Relaxed structures from a DFT study of Ta on Si's site at the Si core of the Frank partial of vacancy type in SiC (P63mc)

They can include metastable forms and reference structures, such as a clean host or a free molecule. Learned potentials proposed many of the starting structures, and made any amorphous part.

The defect in the dipole's cell (C360Si359Ta, net moment 1 μB), relaxed in r2SCAN:
720
Lattice="15.9459 -19.0004 0.0069 16.0182 19.0004 0.1043 0 0 12.3107" pbc="T T T"
C 14.19 -6.485 0.044
C 19.487 -6.544 0.069
Si 21.251 -5.857 0.071
C 16.027 -4.042 0.093
C 21.256 -3.997 0.09
C 10.707 -3.706 0.065
Si 17.798 -3.425 0.099
Si 12.545 -3.331 0.098
C 17.871 -1.559 0.136
Si 16.132 -0.927 0.149
Si 21.357 -0.9 0.132
C 8.988 2.864 0.117
C 19.49 3.423 0.139
Si 21.252 3.982 0.129
Si 16.032 4.059 0.143
C 10.69 5.605 0.113
Si 7.123 5.742 0.065
C 21.276 5.848 0.1
C 16.01 5.932 0.117
Si 12.46 6.376 0.115
Si 17.772 6.571 0.108
C 7.134 7.651 0.064
C 12.471 8.254 0.095
C 17.768 8.464 0.088
Si 10.664 8.683 0.086
Si 15.993 9.079 0.089
C 10.667 10.564 0.067
C 12.69 -1.508 0.179
Si 10.979 -0.868 0.23
C 16.119 0.934 0.176
C 21.257 0.922 0.242
Si 14.386 1.554 0.197
Si 19.534 1.552 0.187
C 14.292 3.412 0.155
Si 10.734 3.746 0.15
C 11.04 0.919 0.289
Si 9.221 1.023 0.395
Si 6.353 0.227 1.223
C 4.492 -0.359 1.348
C 7.997 -3.317 1.406
C 2.627 -2.903 1.448
Si 4.454 -2.308 1.42
Si 0.788 0.318 1.433
C 25.276 0.463 1.425
C 16.784 -16.757 1.475
C 18.622 -14.205 1.521
C 13.234 -14.039 1.507
Si 15.028 -13.504 1.516
Si 20.418 -13.537 1.548
C 15.042 -11.575 1.543
C 9.731 -11.098 1.521
Si 13.278 -10.827 1.537
C 7.941 -8.386 1.502
Si 11.497 -8.144 1.539
C 6.163 -5.674 1.477
Si 7.965 -5.223 1.462
Si 27.187 0.525 1.519
C 6.349 2.282 1.48
Si 2.664 2.868 1.472
C 20.421 -11.608 1.574
Si 18.634 -11.048 1.562
C 18.723 -9.143 1.584
C 13.261 -8.928 1.554
C 23.933 -8.748 1.602
Ta 16.828 -8.462 1.567
Si 22.134 -8.303 1.597
C 16.846 -6.458 1.607
C 22.122 -6.437 1.609
C 11.515 -6.263 1.556
Si 18.652 -5.901 1.613
Si 13.329 -5.825 1.589
Si 23.873 -5.704 1.603
C 13.397 -3.98 1.634
C 18.655 -4.045 1.637
C 23.845 -3.888 1.603
Si 15.178 -3.406 1.644
Si 20.409 -3.388 1.636
Si 9.814 -3.009 1.607
Si 25.495 -2.963 1.598
C 29.111 -2.934 1.578
Si 24.225 -1.084 1.562
C 30.897 -0.308 1.552
C 27.369 2.52 1.576
Si 29.185 3.019 1.585
Si 8.039 3.305 1.631
Si 23.879 3.791 1.586
C 8.031 5.216 1.617
C 23.934 5.645 1.597
C 18.641 5.933 1.65
Si 25.752 5.999 1.609
Si 9.781 6.097 1.645
Si 20.417 6.504 1.637
C 9.802 7.981 1.628
Si 7.99 8.373 1.606
C 15.124 8.424 1.632
C 20.417 8.39 1.62
Si 23.99 8.721 1.611
Si 13.332 8.943 1.63
Si 18.656 9.076 1.623
C 13.321 10.842 1.609
C 18.641 10.976 1.606
Si 11.514 11.303 1.604
Si 22.198 11.414 1.603
Si 16.858 11.633 1.605
C 11.497 13.217 1.594
C 16.841 13.555 1.587
Si 13.218 14.091 1.587
Si 18.637 14.172 1.579
Si 14.972 16.753 1.564
C 15.275 -1.548 1.687
C 20.491 -1.537 1.668
Si 13.548 -0.91 1.716
Si 18.733 -0.928 1.678
C 13.564 0.929 1.747
C 18.685 0.931 1.72
Si 16.955 1.566 1.713
C 11.678 3.322 1.701
C 16.893 3.441 1.684
C 22.093 3.357 1.671
Si 13.41 3.992 1.69
Si 18.643 4.055 1.675
C 13.372 5.843 1.658
Si 15.127 6.538 1.652
C 9.949 -1.179 1.799
Si 11.826 1.509 1.802
Si 22.178 1.502 1.811
C 8.762 -0.069 2.044
C 7.281 -0.561 2.61
Si 7.177 -2.511 2.9
Si 3.565 0.3 2.921
Si 24.469 1.267 2.925
C 14.043 -16.695 3.015
Si 15.872 -16.108 3.02
Si 8.838 -7.849 3.042
C 8.829 -5.949 3.019
Si 5.31 -4.948 3.009
C 5.344 -3.004 2.969
C 1.72 -0.327 2.961
C 3.587 2.234 3.002
Si 5.406 2.9 3.029
C 15.915 -14.177 3.052
Si 17.715 -13.572 3.067
Si 12.379 -13.303 3.051
C 17.721 -11.644 3.096
C 12.384 -11.383 3.073
Si 15.934 -11.02 3.104
Si 21.277 -10.892 3.126
Si 10.631 -10.571 3.063
C 21.278 -9 3.139
C 10.595 -8.676 3.073
Si 14.131 -8.358 3.12
Si 24.806 -8.037 3.144
C 14.191 -6.483 3.13
C 19.488 -6.543 3.15
C 24.803 -6.168 3.142
Si 10.654 -5.569 3.095
Si 26.524 -5.259 3.139
C 10.707 -3.706 3.143
Si 22.997 -3.307 3.143
C 26.493 -3.333 3.135
Si 28.16 -2.328 3.114
C 23.155 -1.417 3.125
C 28.071 -0.272 3.073
Si 29.959 0.35 3.091
C 24.703 3.096 3.108
Si 26.541 3.318 3.123
C 5.388 4.865 3.082
C 26.603 5.248 3.145
Si 7.123 5.742 3.144
Si 23.075 6.324 3.144
C 7.134 7.651 3.143
C 23.076 8.203 3.149
C 10.667 10.564 3.145
C 21.302 10.846 3.143
C 15.975 10.982 3.147
Si 14.176 11.554 3.145
Si 19.536 11.585 3.141
C 14.148 13.494 3.128
C 19.527 13.506 3.121
Si 15.928 14.187 3.123
C 15.904 16.116 3.104
Si 17.726 16.748 3.09
C 15.875 -9.113 3.212
Si 19.518 -8.428 3.155
Si 15.962 -5.893 3.179
Si 21.251 -5.856 3.153
C 16.026 -4.04 3.185
C 21.256 -3.996 3.169
Si 17.798 -3.424 3.185
Si 12.545 -3.331 3.178
C 17.871 -1.558 3.214
Si 16.132 -0.927 3.228
Si 21.358 -0.901 3.212
C 8.988 2.864 3.196
C 14.292 3.412 3.233
C 19.49 3.423 3.217
Si 10.734 3.746 3.228
Si 21.252 3.982 3.207
Si 16.032 4.059 3.22
C 10.69 5.605 3.191
C 21.276 5.848 3.178
C 16.01 5.932 3.194
Si 12.46 6.376 3.193
Si 17.772 6.571 3.186
C 12.471 8.254 3.173
C 17.768 8.464 3.165
Si 10.664 8.683 3.164
Si 21.32 8.953 3.155
Si 15.993 9.079 3.166
C 12.69 -1.508 3.257
Si 10.979 -0.868 3.308
C 16.119 0.934 3.254
C 21.258 0.921 3.321
Si 14.386 1.554 3.275
Si 19.534 1.552 3.265
C 11.04 0.919 3.366
Si 9.221 1.023 3.473
Si 6.353 0.228 4.301
C 4.492 -0.359 4.426
Si 7.965 -5.223 4.541
C 7.996 -3.317 4.484
C 2.627 -2.903 4.526
Si 4.455 -2.308 4.498
Si 0.788 0.318 4.511
C 25.276 0.463 4.503
C 16.784 -16.757 4.553
C 18.62 -14.205 4.601
C 13.232 -14.042 4.585
Si 15.027 -13.507 4.6
Si 20.41 -13.525 4.627
C 15.035 -11.587 4.633
C 9.73 -11.099 4.599
Si 18.614 -11.002 4.645
Si 13.276 -10.829 4.619
C 13.244 -8.931 4.645
C 7.941 -8.387 4.58
Si 11.494 -8.145 4.623
C 11.514 -6.263 4.635
C 6.162 -5.674 4.555
Si 24.226 -1.085 4.64
C 30.897 -0.308 4.63
Si 27.187 0.525 4.597
C 6.35 2.282 4.558
Si 2.664 2.87 4.551
Si 14.972 16.754 4.641
C 20.404 -11.59 4.652
C 18.601 -9.095 4.662
C 23.935 -8.748 4.683
Si 16.835 -8.45 4.7
Si 22.137 -8.303 4.682
C 16.844 -6.563 4.685
C 22.123 -6.437 4.689
Si 18.616 -5.927 4.694
Si 13.328 -5.824 4.675
Si 23.873 -5.705 4.682
C 18.647 -4.061 4.714
C 13.395 -3.979 4.713
C 23.845 -3.889 4.681
Si 15.177 -3.402 4.729
Si 20.401 -3.396 4.714
Si 9.813 -3.009 4.685
Si 25.495 -2.964 4.676
C 29.111 -2.934 4.656
C 20.489 -1.541 4.745
C 27.369 2.519 4.654
Si 29.184 3.018 4.663
Si 8.039 3.305 4.709
C 22.093 3.357 4.749
Si 23.879 3.791 4.664
C 8.031 5.216 4.696
C 23.933 5.645 4.674
C 13.372 5.843 4.736
C 18.64 5.932 4.727
Si 25.752 5.998 4.687
Si 9.781 6.097 4.723
Si 15.127 6.538 4.73
Si 20.417 6.504 4.715
C 9.802 7.981 4.706
Si 7.99 8.374 4.685
C 15.124 8.424 4.709
C 20.417 8.39 4.697
Si 23.99 8.72 4.689
Si 13.332 8.943 4.707
Si 18.656 9.076 4.7
C 13.321 10.843 4.687
C 18.641 10.976 4.684
Si 11.514 11.303 4.682
Si 22.197 11.414 4.68
Si 16.858 11.633 4.682
C 11.497 13.217 4.672
C 16.841 13.555 4.664
Si 13.218 14.091 4.665
Si 18.637 14.172 4.656
C 15.274 -1.545 4.767
Si 13.547 -0.909 4.795
Si 18.733 -0.928 4.757
C 13.564 0.93 4.825
C 18.685 0.931 4.798
Si 16.955 1.566 4.791
C 11.678 3.323 4.779
C 16.893 3.441 4.761
Si 13.41 3.992 4.768
Si 18.643 4.055 4.753
C 9.949 -1.179 4.877
Si 11.825 1.509 4.88
Si 22.179 1.502 4.89
C 8.762 -0.069 5.121
C 7.281 -0.561 5.688
C 5.344 -3.004 6.047
Si 7.177 -2.51 5.978
C 1.72 -0.327 6.038
Si 3.565 0.301 5.998
Si 24.468 1.267 6.002
C 14.043 -16.695 6.092
Si 15.872 -16.107 6.098
C 15.916 -14.179 6.13
Si 17.713 -13.563 6.143
Si 12.378 -13.304 6.129
Si 10.63 -10.572 6.142
Si 8.836 -7.849 6.121
C 8.828 -5.949 6.098
Si 5.309 -4.948 6.086
C 3.587 2.234 6.08
Si 5.405 2.904 6.105
C 17.718 -11.638 6.172
C 12.381 -11.386 6.152
Si 15.942 -10.978 6.171
Si 21.27 -10.886 6.201
C 15.931 -9.077 6.201
C 21.258 -8.997 6.209
C 10.589 -8.677 6.153
Si 14.169 -8.364 6.184
Si 19.483 -8.431 6.211
Si 24.807 -8.037 6.222
C 14.194 -6.486 6.205
C 19.484 -6.546 6.226
C 24.804 -6.168 6.22
Si 15.977 -5.92 6.229
Si 21.242 -5.86 6.23
Si 10.653 -5.569 6.174
Si 26.524 -5.259 6.217
C 21.254 -3.998 6.246
C 10.706 -3.706 6.221
Si 22.994 -3.308 6.22
C 26.493 -3.333 6.213
Si 28.16 -2.328 6.191
C 23.153 -1.418 6.202
C 28.071 -0.272 6.15
Si 29.959 0.35 6.169
C 24.702 3.096 6.186
Si 26.541 3.318 6.2
C 5.385 4.87 6.158
C 26.602 5.247 6.223
Si 7.121 5.744 6.221
Si 23.074 6.324 6.222
C 7.13 7.653 6.22
C 23.075 8.203 6.226
C 17.769 8.464 6.243
Si 10.664 8.683 6.242
Si 21.32 8.953 6.233
Si 15.993 9.079 6.244
C 10.668 10.564 6.223
C 21.301 10.846 6.221
C 15.975 10.982 6.225
Si 14.176 11.554 6.222
Si 19.536 11.585 6.219
C 14.148 13.494 6.206
C 19.527 13.506 6.199
Si 15.929 14.187 6.2
C 15.904 16.116 6.182
Si 17.726 16.748 6.167
C 16.029 -4.054 6.256
Si 17.796 -3.43 6.26
Si 12.543 -3.331 6.256
C 17.871 -1.561 6.291
C 12.689 -1.508 6.335
Si 16.133 -0.927 6.306
Si 21.356 -0.903 6.289
C 16.119 0.934 6.332
Si 19.534 1.551 6.343
C 8.988 2.864 6.273
C 14.292 3.412 6.311
C 19.49 3.423 6.294
Si 10.734 3.747 6.306
Si 21.251 3.982 6.285
Si 16.033 4.059 6.298
C 10.69 5.605 6.269
C 21.276 5.848 6.255
C 16.01 5.932 6.272
Si 12.46 6.376 6.271
Si 17.772 6.571 6.264
C 12.471 8.254 6.251
Si 10.978 -0.868 6.386
C 11.04 0.92 6.444
C 21.257 0.92 6.398
Si 14.386 1.554 6.353
Si 9.221 1.024 6.551
Si 6.353 0.228 7.379
C 4.492 -0.359 7.503
C 16.785 -16.758 7.63
C 6.162 -5.674 7.633
Si 7.964 -5.223 7.618
C 7.995 -3.317 7.561
C 2.627 -2.903 7.604
Si 4.455 -2.308 7.575
Si 0.788 0.318 7.588
C 25.276 0.462 7.58
C 6.349 2.284 7.635
Si 2.664 2.872 7.627
C 18.619 -14.203 7.677
C 13.234 -14.04 7.662
Si 15.029 -13.497 7.671
Si 20.408 -13.522 7.704
C 15.039 -11.575 7.698
C 20.403 -11.589 7.73
C 9.727 -11.1 7.676
Si 18.611 -10.999 7.717
Si 13.28 -10.827 7.693
C 18.599 -9.097 7.736
C 13.258 -8.932 7.709
Si 16.832 -8.455 7.731
C 7.937 -8.387 7.658
Si 11.503 -8.146 7.694
C 11.516 -6.264 7.711
Si 13.332 -5.828 7.745
C 29.111 -2.934 7.733
Si 24.224 -1.085 7.717
C 30.897 -0.308 7.707
Si 27.187 0.525 7.674
C 27.369 2.52 7.731
Si 29.185 3.019 7.74
Si 23.878 3.791 7.741
C 11.498 13.217 7.749
C 16.841 13.555 7.742
Si 13.219 14.091 7.743
Si 18.637 14.172 7.734
Si 14.972 16.753 7.719
C 23.929 -8.747 7.758
Si 22.126 -8.303 7.752
C 16.845 -6.566 7.757
C 22.12 -6.437 7.765
Si 18.613 -5.93 7.766
Si 23.87 -5.705 7.759
C 18.646 -4.062 7.792
C 13.396 -3.98 7.789
C 23.844 -3.889 7.758
Si 15.179 -3.41 7.799
Si 20.4 -3.398 7.791
Si 9.812 -3.009 7.762
Si 25.495 -2.964 7.754
C 15.275 -1.55 7.843
C 20.488 -1.542 7.823
Si 18.733 -0.93 7.833
Si 8.038 3.306 7.786
C 16.893 3.442 7.839
C 22.093 3.357 7.826
Si 13.41 3.992 7.845
Si 18.643 4.056 7.831
C 8.031 5.217 7.772
C 23.932 5.644 7.752
C 13.372 5.843 7.814
C 18.641 5.933 7.805
Si 25.751 5.998 7.764
Si 9.78 6.098 7.8
Si 15.128 6.538 7.808
Si 20.417 6.504 7.793
C 9.8 7.982 7.783
Si 7.987 8.375 7.761
C 15.124 8.424 7.787
C 20.417 8.39 7.775
Si 23.989 8.72 7.766
Si 13.332 8.943 7.785
Si 18.656 9.076 7.778
C 13.322 10.843 7.765
C 18.641 10.976 7.762
Si 11.515 11.303 7.759
Si 22.196 11.414 7.758
Si 16.858 11.633 7.76
Si 13.548 -0.91 7.871
C 13.564 0.929 7.902
C 18.685 0.93 7.876
Si 16.955 1.566 7.868
C 11.678 3.322 7.856
C 9.948 -1.178 7.954
Si 11.826 1.509 7.957
Si 22.178 1.501 7.967
C 8.762 -0.069 8.199
C 7.281 -0.56 8.765
C 5.344 -3.004 9.125
Si 7.177 -2.51 9.055
C 1.72 -0.327 9.116
Si 3.564 0.301 9.076
Si 24.468 1.267 9.08
C 14.043 -16.695 9.17
Si 15.872 -16.108 9.174
C 15.916 -14.18 9.203
Si 17.713 -13.563 9.218
Si 12.378 -13.304 9.204
C 17.717 -11.639 9.249
C 12.38 -11.386 9.225
Si 15.941 -10.979 9.236
Si 10.629 -10.572 9.217
C 15.929 -9.078 9.245
C 10.588 -8.677 9.223
Si 14.168 -8.365 9.249
Si 8.836 -7.849 9.195
C 8.828 -5.949 9.174
Si 10.653 -5.569 9.248
Si 5.309 -4.948 9.164
C 28.07 -0.273 9.228
Si 29.959 0.35 9.246
C 3.587 2.235 9.157
Si 5.405 2.904 9.182
C 5.385 4.87 9.235
Si 17.726 16.748 9.245
Si 21.27 -10.886 9.276
C 21.257 -8.997 9.284
Si 19.482 -8.432 9.275
Si 24.807 -8.037 9.296
C 14.193 -6.487 9.28
C 19.483 -6.546 9.302
C 24.803 -6.168 9.296
Si 15.977 -5.921 9.291
Si 21.242 -5.86 9.305
Si 26.524 -5.259 9.294
C 16.029 -4.055 9.331
C 21.254 -3.998 9.323
C 10.706 -3.706 9.297
Si 17.796 -3.43 9.335
Si 12.544 -3.331 9.33
Si 22.994 -3.308 9.297
C 26.493 -3.333 9.29
Si 28.16 -2.328 9.269
C 23.153 -1.418 9.28
C 24.702 3.095 9.263
Si 26.54 3.318 9.278
C 26.602 5.247 9.3
C 10.69 5.605 9.346
Si 7.121 5.745 9.299
C 21.276 5.848 9.333
C 16.01 5.932 9.35
Si 23.075 6.324 9.3
Si 12.46 6.376 9.348
Si 17.772 6.571 9.341
C 7.13 7.653 9.298
C 23.075 8.203 9.304
C 12.471 8.254 9.328
C 17.769 8.464 9.321
Si 10.664 8.683 9.319
Si 21.32 8.953 9.311
Si 15.993 9.079 9.322
C 10.668 10.564 9.299
C 21.301 10.846 9.299
C 15.975 10.982 9.303
Si 14.176 11.554 9.3
Si 19.536 11.585 9.297
C 14.148 13.494 9.284
C 19.527 13.506 9.277
Si 15.929 14.187 9.278
C 15.904 16.116 9.259
C 17.871 -1.562 9.369
C 12.689 -1.508 9.412
Si 16.133 -0.927 9.381
Si 21.356 -0.903 9.366
C 16.119 0.934 9.409
Si 14.386 1.554 9.43
Si 19.534 1.551 9.42
C 8.988 2.864 9.35
C 14.292 3.412 9.388
C 19.49 3.423 9.372
Si 10.734 3.747 9.383
Si 21.251 3.982 9.362
Si 16.033 4.059 9.376
Si 10.978 -0.868 9.463
C 11.04 0.92 9.522
C 21.257 0.92 9.476
Si 9.221 1.024 9.628
Si 6.353 0.228 10.456
C 7.996 -3.317 10.639
C 4.492 -0.359 10.581
C 16.784 -16.757 10.707
C 13.231 -14.043 10.739
Si 15.026 -13.508 10.742
C 7.941 -8.387 10.735
C 6.162 -5.674 10.71
Si 7.965 -5.223 10.695
C 2.627 -2.903 10.681
Si 4.455 -2.308 10.653
Si 0.788 0.318 10.666
C 25.276 0.463 10.658
C 6.35 2.282 10.711
Si 2.664 2.87 10.704
C 18.62 -14.205 10.753
Si 20.41 -13.525 10.78
C 15.033 -11.59 10.761
C 20.404 -11.59 10.807
C 9.73 -11.099 10.754
Si 18.613 -11.003 10.79
Si 13.275 -10.83 10.765
C 18.599 -9.096 10.812
C 13.241 -8.932 10.772
C 23.935 -8.748 10.832
Si 16.83 -8.454 10.761
Si 22.136 -8.303 10.821
Si 11.493 -8.145 10.764
C 16.843 -6.566 10.83
C 22.122 -6.437 10.84
C 11.513 -6.264 10.787
Si 18.615 -5.929 10.839
Si 13.328 -5.825 10.814
Si 23.873 -5.705 10.835
C 23.845 -3.889 10.835
Si 9.813 -3.009 10.84
Si 25.495 -2.964 10.831
C 29.111 -2.934 10.811
Si 24.226 -1.085 10.795
C 30.897 -0.308 10.785
Si 27.187 0.525 10.752
C 27.369 2.519 10.809
Si 29.184 3.017 10.817
Si 23.879 3.791 10.819
C 8.032 5.217 10.849
C 23.933 5.645 10.83
Si 25.752 5.998 10.842
Si 7.99 8.374 10.837
Si 23.99 8.72 10.844
C 13.321 10.843 10.842
C 18.641 10.976 10.839
Si 11.514 11.303 10.837
Si 22.197 11.414 10.836
Si 16.858 11.633 10.838
C 11.497 13.217 10.827
C 16.841 13.555 10.82
Si 13.218 14.091 10.82
Si 18.637 14.172 10.812
Si 14.972 16.754 10.797
C 18.646 -4.062 10.869
C 13.395 -3.979 10.865
Si 15.177 -3.403 10.868
Si 20.401 -3.397 10.868
C 15.274 -1.546 10.918
C 20.488 -1.542 10.901
Si 13.547 -0.909 10.948
Si 18.733 -0.929 10.91
Si 16.955 1.566 10.946
Si 8.039 3.305 10.863
C 11.678 3.323 10.934
C 16.893 3.441 10.917
C 22.093 3.357 10.904
Si 13.41 3.992 10.923
Si 18.643 4.055 10.908
C 13.372 5.843 10.891
C 18.64 5.932 10.883
Si 9.781 6.097 10.877
Si 15.127 6.538 10.885
Si 20.417 6.504 10.87
C 9.801 7.981 10.86
C 15.124 8.424 10.865
C 20.417 8.39 10.853
Si 13.332 8.943 10.863
Si 18.656 9.076 10.856
C 9.948 -1.179 11.032
C 13.564 0.93 10.98
C 18.685 0.931 10.953
Si 11.825 1.509 11.035
Si 22.179 1.502 11.044
C 8.762 -0.069 11.276
C 7.281 -0.56 11.843
Si 7.177 -2.51 12.133
C 14.043 -16.695 12.247
C 15.864 -9.12 12.228
Si 5.31 -4.948 12.242
C 5.344 -3.004 12.202
C 1.719 -0.327 12.194
Si 3.564 0.3 12.153
Si 24.468 1.268 12.158
C 3.587 2.234 12.234
Si 15.872 -16.108 12.252
C 15.914 -14.177 12.282
Si 17.715 -13.572 12.294
Si 12.379 -13.303 12.282
C 17.72 -11.644 12.324
C 12.385 -11.383 12.305
Si 15.93 -11.021 12.299
Si 10.631 -10.571 12.295
C 10.594 -8.676 12.303
Si 14.128 -8.361 12.309
Si 19.516 -8.429 12.332
Si 8.838 -7.849 12.274
C 8.829 -5.949 12.252
Si 15.961 -5.896 12.343
Si 10.654 -5.569 12.326
Si 28.16 -2.328 12.347
C 28.071 -0.272 12.305
Si 29.959 0.349 12.324
Si 5.406 2.9 12.259
C 24.703 3.096 12.341
C 5.388 4.865 12.31
C 15.904 16.116 12.337
Si 17.726 16.748 12.323
Si 21.277 -10.892 12.351
C 21.277 -9 12.354
Si 24.806 -8.037 12.375
C 24.803 -6.168 12.374
Si 26.524 -5.259 12.372
Si 22.997 -3.307 12.374
C 26.493 -3.333 12.368
C 23.154 -1.417 12.357
Si 26.541 3.318 12.355
C 26.603 5.248 12.378
Si 23.075 6.324 12.377
C 23.076 8.203 12.382
Si 21.32 8.953 12.388
C 21.302 10.846 12.377
C 15.975 10.982 12.381
Si 14.176 11.554 12.378
Si 19.536 11.585 12.375
C 14.148 13.494 12.361
C 19.527 13.506 12.355
Si 15.928 14.187 12.356
